* β-trisilicon tetranitride, Si-site Sr, charge state -2, off-site Sr (interstitial–vacancy-like), free-carrier scattering neglected, directionally averaged: PBEsol (partly with r2SCAN force constants) + T-matrix and Boltzmann transport (remark: the same calculation in r2SCAN missed its lab check on dopants that give free carriers; the defect's scattering is probably a little low; this method makes the pure crystal's conductivity far too high; a defect's relative effect may be much too large) defect concentration at which κ_latt(300 K) is 10% below its defect-free value 2.6e+18 per cm³, defect concentration at which κ_latt(300 K) is 50% below its defect-free value 3.7e+19 per cm³
* wurtzite AlN in P63mc, Pt on Al's site, charge +1, 2 unpaired electrons, no free-carrier scattering, averaged over directions: r2SCAN + T-matrix and Boltzmann transport (remark: this method missed its lab check on dopants that give free carriers; the defect's scattering is probably a little low; leaves out scattering by the defect's spin or reorientation) defect concentration at which κ_latt(300 K) is 10% below its defect-free value 1.8e+18 per cm³, defect concentration at which κ_latt(300 K) is 50% below its defect-free value 3.6e+19 per cm³